DFT results

TaMo in #65 by r2SCAN -> r.m.s. velocity on the Fermi surface 7.24 10⁵ m/s, ω_p (E ∥ a) 7.23 eV, ω_p (E ∥ b) 5.85 eV, plasma frequency ω_p along c 6.73 eV
CsZnSb in P63/mmc by r²SCAN+rVV10 -> total magnetic moment per atom 0.0 μB/atom
B19 MoRh in Pmma, spin-orbit: if heavy by r2SCAN -> logarithmically averaged phonon energy ħω_log 18.6 meV, London magnetic penetration depth of the defect-free crystal (r2SCAN plus any SOC correction) 36 nm, intrinsic coherence length ξ_0 (r²SCAN, SOC-corrected where applicable) 142 nm, relative spread of the superconducting gap over the Fermi surface (r2SCAN, with any SOC correction) 97 %, λ_ep⟨(ħω)²⟩ in r²SCAN, including any correction for spin–orbit coupling 255 meV²
Nb4VC5 in #87 by r2SCAN -> volume per atom 11 Å³ per atom
Ag2NOF7 in #4 by HSE06 -> calculated band-gap energy 2.7 eV
Ca4Zn2Te3 in #164, start: r²SCAN by G0W0@r²SCAN -> hot-electron lifetime at 2 eV (G0W0) 6.8 fs, inelastic mean free path of electrons at 2 eV from one-shot GW 3.0 nm, quasihole lifetime at 2 eV from one-shot GW 10.3 fs, inelastic mean free path (IMFP) of 2 eV holes from G₀W₀ 3.3 nm, inelastic mean free path of electrons at 5 eV from one-shot GW 0.8 nm
PtHfO4 in #62 by r2SCAN -> total magnetic moment per atom 0.0 μB/atom
O1-NiO2 in P-3m1, (0001) surface, no spin by r²SCAN+U+rVV10 -> ionization energy 8.8 eV
(211)-oriented L12 ZrIr3 surface in #221 by r²SCAN+rVV10 -> surface energy per unit area 3.3 J/m^2
cubic BAs in F-43m by r²SCAN with the gap of HSE06, with independent particles -> optical constant k of the film at 193 nm 2.79, optical constant n of the film at a wavelength of 193 nm 4.91
CrRh3O6 in #7 by Boltzmann equation in r²SCAN (remark: without scattering by spins) -> max-to-min anisotropy ratio of the phonon thermal conductivity at room temperature from r²SCAN BTE calculations 1.22, 300 K lattice thermal conductivity (LTC) in the lowest-κ direction from r2SCAN Boltzmann transport calculations 45.88 W/(m·K), orientationally averaged κ_lat at room temperature from r2SCAN 51.7 W/(m·K)
K6LiCu3Si2As6 in #155 by HSE06 -> calculated band-gap energy 0.7 eV
Al7Te10 in #155 by r²SCAN+rVV10 -> theoretical density 4.45 g/cm^3, energy relative to competing phases -5 meV atom⁻¹, cohesion energy 3.54 eV/atom
Rb2CuPd2S4 in Fmmm by r²SCAN+rVV10 -> E_form -0.8 eV/atom
Au3Al in #221 by r2SCAN -> bulk elastic modulus 152 GPa
In6Ga2SeS7 in #6 by DD-r²SCANH with spin-orbit coupling -> calculated band-gap energy 2.4 eV